Calculated properties

Na6BiSbO8 [P2]
functional: DFT-PBE
formation energy: -1.56 eV per atom

YGaO₃ [R3̄c, no. 167]
functional: DFT (LDA)
remark: doubtful: it includes the strain energy of another functional's geometry
formation energy: -3.02 eV per atom

LiBaH3 [Pm-3m]
functional: vdW-DF-cx
formation energy: -0.69 eV per atom

Ba₂InNbO₆ [Amm2, no. 38]
functional: revPBE
remark: doubtful: it includes the strain energy of another functional's geometry
formation energy: -2.42 eV per atom

ordered GaTe₀.₅S₀.₅ [R3̄m, no. 166]
functional: PET-OMAD-S (machine-learned potential)
formation energy: -0.28 eV per atom

TaRuCoAl [P4mm, no. 99]
functional: DFT-PBE
remark: doubtful: it includes the strain energy of another functional's geometry
formation energy: -0.47 eV per atom

Sn2GeSiO8 [Cmmm]
functional: SCAN
remark: doubtful: it includes the strain energy of another functional's geometry
formation energy: -2.07 eV per atom

Hf₂Si₂CGe₃ [Amm2, no. 38]
functional: DFT-PBE
formation energy: 0.23 eV per atom